Relaxed structures from a DFT study of a neutral Al atom on Si's site in clean Si(001)-2×1, with its top layer of As

They can include metastable forms and reference structures, such as a clean host or a free molecule. Learned potentials proposed many of the starting structures, and made any amorphous part.

A slab (AlAs16H32Si207, net moment 0.8 μB), relaxed in r2SCAN+rVV10 with the first 64 atoms held:
256
Lattice="15.3748 0 0 0 15.3748 0 0 0 32.5" pbc="T T F"
H 1.133 1.922 6
H 2.711 1.922 6
H 4.977 1.922 6
H 6.554 1.922 6
H 8.82 1.922 6
H 10.398 1.922 6
H 12.664 1.922 6
H 14.242 1.922 6
H 1.133 5.766 6
H 2.711 5.766 6
H 4.977 5.766 6
H 6.554 5.766 6
H 8.82 5.766 6
H 10.398 5.766 6
H 12.664 5.766 6
H 14.242 5.766 6
H 1.133 9.609 6
H 2.711 9.609 6
H 4.977 9.609 6
H 6.554 9.609 6
H 8.82 9.609 6
H 10.398 9.609 6
H 12.664 9.609 6
H 14.242 9.609 6
H 1.133 13.453 6
H 2.711 13.453 6
H 4.977 13.453 6
H 6.554 13.453 6
H 8.82 13.453 6
H 10.398 13.453 6
H 12.664 13.453 6
H 14.242 13.453 6
Si 0 1.922 6.968
Si 3.844 1.922 6.968
Si 7.687 1.922 6.968
Si 11.531 1.922 6.968
Si 0 5.766 6.968
Si 3.844 5.766 6.968
Si 7.687 5.766 6.968
Si 11.531 5.766 6.968
Si 0 9.609 6.968
Si 3.844 9.609 6.968
Si 7.687 9.609 6.968
Si 11.531 9.609 6.968
Si 0 13.453 6.968
Si 3.844 13.453 6.968
Si 7.687 13.453 6.968
Si 11.531 13.453 6.968
Si 0 0 8.327
Si 3.844 0 8.327
Si 7.687 0 8.327
Si 11.531 0 8.327
Si 0 3.844 8.327
Si 3.844 3.844 8.327
Si 7.687 3.844 8.327
Si 11.531 3.844 8.327
Si 0 7.687 8.327
Si 3.844 7.687 8.327
Si 7.687 7.687 8.327
Si 11.531 7.687 8.327
Si 0 11.531 8.327
Si 3.844 11.531 8.327
Si 7.687 11.531 8.327
Si 11.531 11.531 8.327
Si 1.922 0 9.681
Si 5.766 0 9.688
Si 9.609 0 9.68
Si 13.453 0 9.684
Si 1.922 3.843 9.681
Si 5.765 3.844 9.689
Si 9.609 3.844 9.681
Si 13.453 3.843 9.688
Si 1.922 7.687 9.681
Si 5.766 7.687 9.689
Si 9.609 7.688 9.681
Si 13.453 7.687 9.688
Si 1.922 11.531 9.681
Si 5.766 11.531 9.689
Si 9.609 11.532 9.681
Si 13.453 11.532 9.688
Si 1.923 1.921 11.037
Si 9.609 1.921 11.037
Si 13.453 1.919 11.047
Si 1.922 5.765 11.037
Si 9.609 5.766 11.037
Si 13.453 5.766 11.05
Si 1.922 9.609 11.037
Si 9.609 9.61 11.036
Si 13.453 9.609 11.05
Si 1.922 13.453 11.037
Si 9.608 13.454 11.037
Si 13.453 13.456 11.047
Si 5.766 1.921 11.051
Si 5.766 5.765 11.051
Si 5.766 9.609 11.051
Si 5.766 13.454 11.051
Si 0.007 1.918 12.399
Si 3.836 1.922 12.403
Si 7.695 1.921 12.403
Si 11.525 1.918 12.399
Si 0.008 5.765 12.402
Si 3.835 5.766 12.403
Si 7.696 5.765 12.403
Si 11.523 5.765 12.402
Si 0.008 9.61 12.402
Si 3.835 9.609 12.403
Si 7.696 9.609 12.403
Si 11.523 9.61 12.402
Si 0.006 13.457 12.399
Si 3.836 13.454 12.403
Si 7.695 13.453 12.403
Si 11.524 13.457 12.399
Si 0.015 0 13.765
Si 3.831 0 13.765
Si 7.7 0 13.765
Si 11.516 0 13.765
Si 0.011 3.839 13.756
Si 3.831 3.843 13.762
Si 7.701 3.843 13.762
Si 11.521 3.839 13.755
Si 0.014 7.687 13.761
Si 3.831 7.688 13.763
Si 7.701 7.687 13.763
Si 11.517 7.688 13.761
Si 0.01 11.536 13.755
Si 3.831 11.532 13.762
Si 7.7 11.532 13.762
Si 11.52 11.536 13.756
Si 5.766 0 15.098
Si 13.453 0 15.094
Si 1.917 3.839 15.141
Si 5.766 3.847 15.095
Si 9.616 3.836 15.139
Si 13.453 3.843 15.091
Si 1.921 7.689 15.149
Si 5.766 7.688 15.094
Si 9.61 7.687 15.15
Si 13.453 7.688 15.092
Si 1.915 11.539 15.139
Si 5.765 11.528 15.095
Si 9.615 11.536 15.141
Si 13.453 11.532 15.091
Si 1.924 0.001 15.154
Si 9.607 -0.001 15.155
Si 5.766 1.925 16.444
Si 13.454 1.923 16.44
Si 5.766 5.767 16.445
Si 13.454 5.765 16.439
Si 5.765 9.607 16.445
Si 13.452 9.61 16.439
Si 5.766 13.45 16.444
Si 13.453 13.452 16.44
Si 1.927 1.925 16.524
Si 9.606 1.923 16.524
Si 1.918 5.756 16.509
Si 9.615 5.753 16.507
Si 1.917 9.622 16.507
Si 9.613 9.619 16.509
Si 1.926 13.452 16.524
Si 9.605 13.45 16.524
Si 3.891 1.93 17.849
Si 7.641 1.927 17.848
Si 11.572 1.924 17.839
Si 15.335 1.926 17.839
Si 3.872 5.772 17.828
Si 7.661 5.768 17.825
Si 11.573 5.767 17.836
Si 15.334 5.77 17.837
Si 3.87 9.607 17.825
Si 7.659 9.603 17.828
Si 11.572 9.606 17.837
Si 15.333 9.608 17.836
Si 3.89 13.448 17.848
Si 7.641 13.445 17.849
Si 11.572 13.449 17.839
Si 15.334 13.452 17.839
Si 3.912 0.002 19.202
Si 7.62 -0.001 19.202
Si 11.592 0 19.193
Si 15.314 0.001 19.193
Si 11.593 3.847 19.197
Si 15.315 3.848 19.197
Si 3.915 3.858 19.205
Si 7.618 3.855 19.204
Si 3.877 7.692 19.171
Si 7.655 7.683 19.17
Si 11.602 7.687 19.202
Si 15.305 7.689 19.202
Si 3.914 11.52 19.204
Si 7.616 11.517 19.205
Si 11.592 11.527 19.197
Si 15.313 11.528 19.197
Si 1.924 0.002 20.427
Si 9.607 -0.001 20.427
Si 9.606 3.85 20.428
Si 1.927 3.853 20.428
Si 1.917 7.691 20.412
Si 9.614 7.685 20.412
Si 1.926 11.526 20.428
Si 9.605 11.522 20.428
Si 5.766 0 20.698
Si 13.453 0 20.672
Si 13.454 3.847 20.678
Si 5.767 3.851 20.71
Al 5.766 7.688 20.719
Si 13.453 7.688 20.675
Si 5.765 11.524 20.71
Si 13.453 11.529 20.678
Si 1.92 1.927 21.725
Si 9.613 1.924 21.725
Si 1.933 5.775 21.733
Si 9.601 5.771 21.734
Si 1.931 9.605 21.734
Si 9.598 9.6 21.734
Si 9.612 13.448 21.725
Si 1.919 13.451 21.725
Si 5.767 1.921 22.101
Si 13.454 1.92 22.081
Si 13.454 5.769 22.086
Si 13.453 9.607 22.086
Si 5.765 13.454 22.102
Si 13.453 13.456 22.081
Si 5.77 5.715 22.185
Si 5.762 9.659 22.185
Si 0.168 1.922 23.245
Si 11.365 1.92 23.245
Si 0.173 5.769 23.245
Si 11.36 5.766 23.246
Si 0.171 9.61 23.246
Si 11.358 9.607 23.245
Si 0.167 13.455 23.245
Si 11.364 13.453 23.245
Si 3.661 1.93 23.259
Si 7.872 1.928 23.26
Si 7.872 5.745 23.291
Si 3.664 5.751 23.288
Si 3.66 9.632 23.292
Si 7.868 9.626 23.289
Si 3.66 13.448 23.26
Si 7.87 13.446 23.259
As 0.635 0.001 24.67
As 3.184 0.002 24.67
As 8.348 -0.001 24.67
As 10.896 -0.001 24.67
As 0.608 3.84 24.676
As 3.15 3.833 24.698
As 8.386 3.829 24.701
As 10.928 3.837 24.678
As 0.628 7.689 24.679
As 3.178 7.69 24.697
As 8.353 7.687 24.698
As 10.903 7.686 24.678
As 0.605 11.538 24.677
As 3.147 11.547 24.702
As 8.382 11.544 24.699
As 10.924 11.536 24.677

A slab (AlAs16H32Si207, net moment 1 μB), relaxed in r2SCAN+rVV10 with the first 64 atoms held:
256
Lattice="15.3748 0 0 0 15.3748 0 0 0 32.5" pbc="T T F"
H 1.133 1.922 6
H 2.711 1.922 6
H 4.977 1.922 6
H 6.554 1.922 6
H 8.82 1.922 6
H 10.398 1.922 6
H 12.664 1.922 6
H 14.242 1.922 6
H 1.133 5.766 6
H 2.711 5.766 6
H 4.977 5.766 6
H 6.554 5.766 6
H 8.82 5.766 6
H 10.398 5.766 6
H 12.664 5.766 6
H 14.242 5.766 6
H 1.133 9.609 6
H 2.711 9.609 6
H 4.977 9.609 6
H 6.554 9.609 6
H 8.82 9.609 6
H 10.398 9.609 6
H 12.664 9.609 6
H 14.242 9.609 6
H 1.133 13.453 6
H 2.711 13.453 6
H 4.977 13.453 6
H 6.554 13.453 6
H 8.82 13.453 6
H 10.398 13.453 6
H 12.664 13.453 6
H 14.242 13.453 6
Si 0 1.922 6.968
Si 3.844 1.922 6.968
Si 7.687 1.922 6.968
Si 11.531 1.922 6.968
Si 0 5.766 6.968
Si 3.844 5.766 6.968
Si 7.687 5.766 6.968
Si 11.531 5.766 6.968
Si 0 9.609 6.968
Si 3.844 9.609 6.968
Si 7.687 9.609 6.968
Si 11.531 9.609 6.968
Si 0 13.453 6.968
Si 3.844 13.453 6.968
Si 7.687 13.453 6.968
Si 11.531 13.453 6.968
Si 0 0 8.327
Si 3.844 0 8.327
Si 7.687 0 8.327
Si 11.531 0 8.327
Si 0 3.844 8.327
Si 3.844 3.844 8.327
Si 7.687 3.844 8.327
Si 11.531 3.844 8.327
Si 0 7.687 8.327
Si 3.844 7.687 8.327
Si 7.687 7.687 8.327
Si 11.531 7.687 8.327
Si 0 11.531 8.327
Si 3.844 11.531 8.327
Si 7.687 11.531 8.327
Si 11.531 11.531 8.327
Si 1.924 0 9.677
Si 5.766 0 9.689
Si 9.609 0 9.68
Si 13.452 0 9.689
Si 1.923 3.844 9.68
Si 5.765 3.844 9.689
Si 9.609 3.844 9.68
Si 13.453 3.844 9.689
Si 1.923 7.687 9.68
Si 5.765 7.687 9.689
Si 9.609 7.687 9.681
Si 13.453 7.687 9.689
Si 1.923 11.53 9.68
Si 5.765 11.53 9.689
Si 9.609 11.53 9.68
Si 13.453 11.531 9.689
Si 1.923 1.921 11.031
Si 9.608 1.921 11.034
Si 1.922 5.766 11.036
Si 9.609 5.765 11.036
Si 1.922 9.608 11.036
Si 9.608 9.609 11.036
Si 1.922 13.454 11.031
Si 9.607 13.453 11.034
Si 5.765 1.921 11.051
Si 13.451 1.922 11.051
Si 5.766 5.765 11.052
Si 13.451 5.766 11.052
Si 5.766 9.609 11.052
Si 13.451 9.609 11.052
Si 5.765 13.452 11.051
Si 13.45 13.453 11.051
Si 0.011 1.917 12.396
Si 3.834 1.921 12.4
Si 7.696 1.921 12.402
Si 11.518 1.922 12.402
Si 0.01 5.765 12.401
Si 3.836 5.766 12.404
Si 7.696 5.765 12.404
Si 11.52 5.765 12.404
Si 0.01 9.608 12.401
Si 3.836 9.608 12.404
Si 7.696 9.608 12.404
Si 11.52 9.608 12.404
Si 0.011 13.456 12.395
Si 3.834 13.454 12.4
Si 7.696 13.452 12.402
Si 11.518 13.452 12.402
Si 0.01 -0.001 13.759
Si 3.824 0 13.76
Si 7.698 -0.001 13.761
Si 11.511 0 13.761
Si 0.018 3.837 13.752
Si 3.825 3.843 13.761
Si 7.702 3.843 13.763
Si 11.513 3.843 13.762
Si 0.013 7.687 13.761
Si 3.828 7.687 13.766
Si 7.702 7.687 13.764
Si 11.515 7.687 13.764
Si 0.017 11.537 13.751
Si 3.825 11.532 13.76
Si 7.701 11.53 13.762
Si 11.512 11.531 13.762
Si 1.916 -0.001 15.149
Si 5.76 0 15.088
Si 13.448 -0.001 15.088
Si 5.764 3.839 15.089
Si 13.459 3.833 15.076
Si 5.77 7.686 15.1
Si 13.453 7.686 15.092
Si 1.919 11.532 15.15
Si 5.764 11.535 15.089
Si 13.458 11.539 15.076
Si 9.604 -0.001 15.152
Si 1.919 3.841 15.15
Si 9.606 3.847 15.157
Si 1.92 7.686 15.154
Si 9.607 7.686 15.157
Si 9.605 11.526 15.157
Si 5.756 1.919 16.437
Si 13.446 1.92 16.434
Si 13.458 5.749 16.42
Si 5.758 5.759 16.439
Si 5.756 9.615 16.438
Si 13.458 9.624 16.419
Si 5.755 13.455 16.437
Si 13.445 13.453 16.434
Si 1.914 1.92 16.522
Si 9.601 1.922 16.524
Si 1.918 5.762 16.522
Si 9.61 5.769 16.533
Si 1.917 9.611 16.522
Si 9.61 9.604 16.533
Si 1.913 13.454 16.522
Si 9.601 13.452 16.524
Si 3.879 1.92 17.839
Si 7.632 1.919 17.839
Si 11.569 1.921 17.838
Si 15.32 1.919 17.837
Si 3.883 5.763 17.844
Si 11.595 5.761 17.826
Si 15.324 5.762 17.836
Si 3.883 9.609 17.843
Si 11.595 9.611 17.825
Si 15.324 9.61 17.836
Si 3.879 13.453 17.839
Si 7.632 13.454 17.839
Si 11.569 13.45 17.838
Si 15.32 13.452 17.837
Si 7.64 5.761 17.853
Si 7.639 9.611 17.852
Si 3.896 -0.001 19.2
Si 7.608 -0.001 19.201
Si 11.584 -0.001 19.197
Si 3.896 3.84 19.201
Si 7.609 3.835 19.206
Si 11.584 3.844 19.196
Si 15.298 3.841 19.196
Si 3.885 7.686 19.202
Si 7.511 7.687 19.187
Si 11.664 7.687 19.151
Si 15.314 7.686 19.194
Si 3.895 11.533 19.2
Si 7.608 11.538 19.205
Si 11.583 11.528 19.196
Si 15.298 11.531 19.196
Si 15.298 15.373 19.198
Si 1.907 3.841 20.424
Si 9.6 3.802 20.431
Si 1.908 7.686 20.424
Al 9.635 7.685 20.403
Si 1.907 11.531 20.424
Si 9.599 11.568 20.43
Si 1.908 15.373 20.425
Si 9.596 15.373 20.425
Si 5.749 3.84 20.69
Si 13.439 3.839 20.682
Si 5.714 7.686 20.706
Si 13.469 7.685 20.67
Si 5.748 11.532 20.69
Si 13.439 11.532 20.682
Si 5.751 15.373 20.69
Si 13.439 15.373 20.685
Si 1.906 1.92 21.728
Si 9.59 1.899 21.735
Si 9.549 5.702 21.726
Si 1.9 5.763 21.726
Si 1.9 9.608 21.726
Si 9.549 9.67 21.725
Si 1.906 13.452 21.728
Si 9.59 13.471 21.735
Si 5.749 1.919 22.102
Si 13.436 1.92 22.095
Si 5.741 5.756 22.108
Si 13.427 5.765 22.084
Si 5.74 9.616 22.107
Si 13.427 9.606 22.083
Si 5.748 13.453 22.102
Si 13.436 13.451 22.095
Si 0.149 5.762 23.248
Si 11.319 5.753 23.235
Si 0.148 9.609 23.248
Si 11.319 9.616 23.234
Si 0.158 1.918 23.253
Si 3.648 1.92 23.258
Si 7.845 1.917 23.266
Si 11.339 1.914 23.261
Si 7.836 5.736 23.271
Si 3.64 5.76 23.257
Si 3.639 9.611 23.257
Si 7.835 9.632 23.27
Si 0.158 13.452 23.253
Si 3.648 13.451 23.258
Si 7.845 13.452 23.265
Si 11.338 13.455 23.26
As 10.854 7.685 24.645
As 0.619 3.841 24.678
As 3.171 3.84 24.685
As 8.306 3.82 24.719
As 10.866 3.834 24.684
As 0.615 7.685 24.673
As 3.168 7.685 24.68
As 8.306 7.685 24.674
As 0.619 11.529 24.678
As 3.171 11.53 24.685
As 8.306 11.549 24.717
As 10.867 11.535 24.684
As 0.626 15.373 24.681
As 3.179 15.373 24.684
As 8.312 15.372 24.692
As 10.871 15.371 24.692

A slab (AlAs16H32Si207, net moment 1 μB), relaxed in r2SCAN+rVV10 with the first 64 atoms held:
256
Lattice="15.3748 0 0 0 15.3748 0 0 0 32.5" pbc="T T F"
H 1.133 1.922 6
H 2.711 1.922 6
H 4.977 1.922 6
H 6.554 1.922 6
H 8.82 1.922 6
H 10.398 1.922 6
H 12.664 1.922 6
H 14.242 1.922 6
H 1.133 5.766 6
H 2.711 5.766 6
H 4.977 5.766 6
H 6.554 5.766 6
H 8.82 5.766 6
H 10.398 5.766 6
H 12.664 5.766 6
H 14.242 5.766 6
H 1.133 9.609 6
H 2.711 9.609 6
H 4.977 9.609 6
H 6.554 9.609 6
H 8.82 9.609 6
H 10.398 9.609 6
H 12.664 9.609 6
H 14.242 9.609 6
H 1.133 13.453 6
H 2.711 13.453 6
H 4.977 13.453 6
H 6.554 13.453 6
H 8.82 13.453 6
H 10.398 13.453 6
H 12.664 13.453 6
H 14.242 13.453 6
Si 0 1.922 6.968
Si 3.844 1.922 6.968
Si 7.687 1.922 6.968
Si 11.531 1.922 6.968
Si 0 5.766 6.968
Si 3.844 5.766 6.968
Si 7.687 5.766 6.968
Si 11.531 5.766 6.968
Si 0 9.609 6.968
Si 3.844 9.609 6.968
Si 7.687 9.609 6.968
Si 11.531 9.609 6.968
Si 0 13.453 6.968
Si 3.844 13.453 6.968
Si 7.687 13.453 6.968
Si 11.531 13.453 6.968
Si 0 0 8.327
Si 3.844 0 8.327
Si 7.687 0 8.327
Si 11.531 0 8.327
Si 0 3.844 8.327
Si 3.844 3.844 8.327
Si 7.687 3.844 8.327
Si 11.531 3.844 8.327
Si 0 7.687 8.327
Si 3.844 7.687 8.327
Si 7.687 7.687 8.327
Si 11.531 7.687 8.327
Si 0 11.531 8.327
Si 3.844 11.531 8.327
Si 7.687 11.531 8.327
Si 11.531 11.531 8.327
Si 1.92 0 9.677
Si 5.766 0 9.689
Si 9.61 0 9.68
Si 13.453 0 9.689
Si 1.921 3.845 9.68
Si 5.766 3.844 9.689
Si 9.609 3.845 9.68
Si 13.453 3.844 9.689
Si 1.921 7.688 9.68
Si 5.766 7.688 9.689
Si 9.609 7.688 9.681
Si 13.453 7.688 9.689
Si 1.921 11.531 9.68
Si 5.766 11.531 9.689
Si 9.61 11.531 9.68
Si 13.453 11.531 9.689
Si 1.921 1.92 11.031
Si 9.611 1.922 11.034
Si 1.922 5.767 11.036
Si 9.61 5.766 11.036
Si 1.922 9.608 11.036
Si 9.61 9.609 11.036
Si 1.921 13.454 11.031
Si 9.611 13.453 11.034
Si 5.768 1.922 11.051
Si 13.453 1.922 11.051
Si 5.767 5.766 11.052
Si 13.453 5.766 11.052
Si 5.767 9.609 11.052
Si 13.453 9.61 11.052
Si 5.768 13.453 11.051
Si 13.453 13.453 11.051
Si 0.01 1.921 12.4
Si 3.833 1.919 12.395
Si 7.7 1.923 12.402
Si 11.523 1.923 12.402
Si 0.008 5.767 12.404
Si 3.834 5.767 12.401
Si 7.698 5.767 12.404
Si 11.522 5.767 12.404
Si 0.008 9.609 12.404
Si 3.834 9.61 12.401
Si 7.698 9.61 12.404
Si 11.523 9.61 12.404
Si 0.01 13.454 12.4
Si 3.833 13.457 12.396
Si 7.7 13.453 12.402
Si 11.523 13.453 12.402
Si 0.02 0 13.76
Si 3.833 0.001 13.759
Si 7.707 0 13.761
Si 11.52 0.001 13.761
Si 0.019 3.843 13.76
Si 3.826 3.838 13.751
Si 7.706 3.844 13.762
Si 11.517 3.844 13.762
Si 0.015 7.688 13.766
Si 3.831 7.688 13.761
Si 7.704 7.688 13.764
Si 11.516 7.688 13.764
Si 0.018 11.532 13.761
Si 3.825 11.538 13.752
Si 7.705 11.532 13.762
Si 11.517 11.532 13.763
Si 1.928 0.001 15.149
Si 5.77 0.002 15.088
Si 13.458 0 15.088
Si 1.925 3.843 15.15
Si 5.76 3.836 15.076
Si 13.455 3.84 15.089
Si 5.765 7.689 15.092
Si 13.448 7.688 15.099
Si 5.76 11.542 15.076
Si 13.454 11.536 15.09
Si 9.615 0.001 15.152
Si 9.613 3.849 15.157
Si 1.923 7.689 15.154
Si 9.611 7.688 15.157
Si 1.925 11.534 15.15
Si 9.613 11.528 15.157
Si 5.773 1.922 16.434
Si 13.463 1.92 16.437
Si 5.761 5.751 16.419
Si 13.462 5.76 16.438
Si 5.76 9.626 16.42
Si 13.46 9.616 16.44
Si 5.772 13.455 16.434
Si 13.462 13.455 16.437
Si 1.931 1.921 16.522
Si 9.617 1.923 16.524
Si 1.927 5.764 16.522
Si 9.609 5.77 16.533
Si 1.926 9.613 16.522
Si 9.608 9.606 16.533
Si 1.93 13.455 16.522
Si 9.617 13.453 16.524
Si 3.899 1.923 17.837
Si 7.65 1.925 17.838
Si 11.587 1.921 17.839
Si 15.34 1.922 17.839
Si 3.895 5.766 17.836
Si 7.623 5.764 17.825
Si 15.336 5.766 17.843
Si 3.894 9.613 17.836
Si 7.623 9.615 17.826
Si 15.335 9.612 17.844
Si 3.898 13.456 17.837
Si 7.649 13.454 17.838
Si 11.586 13.455 17.839
Si 15.339 13.455 17.839
Si 11.58 5.764 17.851
Si 11.578 9.613 17.854
Si 3.921 0.002 19.198
Si 7.634 0.002 19.197
Si 11.61 0.001 19.201
Si 15.322 0.001 19.2
Si 3.921 3.844 19.196
Si 7.635 3.847 19.195
Si 11.611 3.837 19.204
Si 15.323 3.842 19.2
Si 3.905 7.69 19.194
Si 7.555 7.688 19.151
Si 11.707 7.686 19.187
Si 15.334 7.689 19.202
Si 3.92 11.535 19.196
Si 7.634 11.531 19.196
Si 11.609 11.539 19.206
Si 15.322 11.536 19.201
Si 1.935 0.002 20.425
Si 9.622 0.003 20.425
Si 1.937 3.845 20.424
Si 9.619 3.807 20.429
Si 1.935 7.689 20.424
Al 9.583 7.693 20.403
Si 1.936 11.534 20.424
Si 9.618 11.573 20.432
Si 5.78 0.003 20.685
Si 13.467 0.002 20.69
Si 5.78 3.844 20.681
Si 13.47 3.844 20.69
Si 5.749 7.691 20.67
Si 13.504 7.689 20.706
Si 5.779 11.536 20.682
Si 13.469 11.535 20.69
Si 1.938 1.924 21.728
Si 9.629 1.904 21.734
Si 9.671 5.706 21.724
Si 1.944 5.767 21.726
Si 1.943 9.612 21.727
Si 9.668 9.674 21.727
Si 1.937 13.455 21.728
Si 9.628 13.477 21.736
Si 5.782 1.924 22.095
Si 13.47 1.923 22.101
Si 5.791 5.77 22.083
Si 13.479 5.76 22.107
Si 5.791 9.61 22.084
Si 13.477 9.619 22.108
Si 5.782 13.456 22.095
Si 13.469 13.456 22.102
Si 3.695 5.766 23.248
Si 7.9 5.762 23.233
Si 3.695 9.614 23.248
Si 7.899 9.625 23.236
Si 0.196 1.924 23.258
Si 3.685 1.923 23.253
Si 7.88 1.921 23.259
Si 11.374 1.924 23.265
Si 11.383 5.744 23.27
Si 0.204 5.764 23.258
Si 0.203 9.615 23.257
Si 11.382 9.64 23.272
Si 0.195 13.455 23.258
Si 3.685 13.457 23.253
Si 7.879 13.462 23.261
Si 11.373 13.458 23.266
As 8.364 7.692 24.645
As 0.665 0.002 24.684
As 3.218 0.003 24.682
As 8.347 0.005 24.692
As 10.906 0.004 24.692
As 0.673 3.845 24.685
As 3.225 3.846 24.678
As 8.352 3.842 24.681
As 10.912 3.827 24.717
As 0.676 7.69 24.68
As 3.228 7.69 24.674
As 10.912 7.691 24.674
As 0.672 11.535 24.685
As 3.224 11.534 24.678
As 8.352 11.543 24.686
As 10.911 11.557 24.719
